First-principles data

Calculations on a defect pair of an aluminum atom occupying a silicon lattice site and a silicon vacancy in 4H-silicon carbide with HSE (remark: Al_Si–v_Si(0) can rearrange into a lower defect; Al_Si–v_Si can rearrange into a lower defect; v_Si can rearrange into a lower defect) yield a binding energy (positive = bound) for Fermi level at the valence band maximum of 0.35 eV and a binding energy (positive = bound) for neutral pair from neutral constituents of 0.35 eV.

With r2SCAN with HSE06 band edges, we obtain for an arsenic atom occupying a phosphorus lattice site in red zinc diphosphide (8b lattice site, (x, y, z) = (0.18, 0.7, 0.44), growth limit where this defect forms most easily) a formation energy at the VBM for charge state 0 of 0.11 eV.

With HSE, we obtain for a (010) slab of Tl$_{4}$Nb$_{2}$S$_{11}$ (P$\bar{1}$) (top layer S, then Tl, S, S, S, Nb and S, from the bulk band edges) an E$_{vac}$ − E$_{VBM}$ of 5.3 eV.

Calculations on a bromine atom occupying a selenium lattice site in orthorhombic silicon diselenide with DD-RSH-CAM yield a PL FWHM (300 K, hole capture, initial charge 0) of 0.58 eV.